We ran transition-state theory on ωB97M-V//r2SCAN+rVV10 on acetylacetone (enol) adsorbed on amorphous Si3N4 with 4.3 NH2 and 4.3 NH per nm² (1.16 nm² cell) (remark: not checked against measurements; one patch of a glass that a learned potential made; the slab has a lower form) and found that its E_a(molecular desorption, 250 °C) in the Arrhenius rate law is 0.65 eV, its log10 k_des (k_des in s⁻¹) for desorption of the intact molecule at 150 °C is 9.6, its log10 k_des (k_des in s⁻¹) for desorption of the intact molecule at 250 °C is 11.1, its log10 k_des (k_des in s⁻¹) for desorption of the intact molecule at 350 °C is 12.1 and its log10 k_des (k_des in s⁻¹) for desorption of the intact molecule at 450 °C is 12.8.
When tricarbonyl(trimethylenemethane)ruthenium adsorbed on a full inhibitor layer of pyridine (bound by pyridine + H* → C5H6N*; 1.4 per nm²) on amorphous TiO2 with 4.1×10¹⁴ OH/cm² (supercell area of 1.46 nm²) is calculated with transition-state theory on optB88-vdW//r2SCAN+rVV10 (remark: not checked against measurements; one patch of a glass that a learned potential made; the reference layer relaxed to a lower form; with estimated vibrations), the E_a(molecular desorption, 250 °C) in the Arrhenius rate law is 0.75 eV, the log10 k_des (k_des in s⁻¹) for desorption of the intact molecule at 150 °C is 8.6, the log10 k_des (k_des in s⁻¹) for desorption of the intact molecule at 250 °C is 10.3 and the log10 k_des (k_des in s⁻¹) for desorption of the intact molecule at 350 °C is 11.5.
We ran transition-state theory on HSE06-D3(BJ)//r2SCAN+rVV10 on FC6H4NH2 adsorbed on amorphous SiO2 with 4.1 OH per nm² (1.45 nm² cell) (remark: not checked against measurements; one patch of a glass that a learned potential made; the slab has a lower form) and found that its E_a(molecular desorption, 250 °C) in the Arrhenius rate law is 1.12 eV, its log10 k_des (k_des in s⁻¹) for desorption of the intact molecule at 150 °C is 4.9, its log10 k_des (k_des in s⁻¹) for desorption of the intact molecule at 250 °C is 7.5, its log10 k_des (k_des in s⁻¹) for desorption of the intact molecule at 350 °C is 9.2 and its log10 k_des (k_des in s⁻¹) for desorption of the intact molecule at 450 °C is 10.5.
We ran transition-state theory on r2SCAN+rVV10 on (1,3-cyclohexadiene)(p-cymene)ruthenium adsorbed on a full inhibitor layer of acetylacetone (enol) (bound by Hacac → C5H7O2* + ½ H2; 2.5 per nm²), less one molecule per cell, on bare Ru(0001) (1.57 nm² cell) (remark: not checked against measurements; with estimated vibrations) and found that its E_a(molecular desorption, 250 °C) in the Arrhenius rate law is 0.94 eV, its lg(A/s⁻¹) for desorption of the undissociated molecule, T = 250 °C is 18.9, its log10 k_des (k_des in s⁻¹) for desorption of the intact molecule at 150 °C is 7.7, its log10 k_des (k_des in s⁻¹) for desorption of the intact molecule at 250 °C is 9.9 and its log10 k_des (k_des in s⁻¹) for desorption of the intact molecule at 350 °C is 11.3.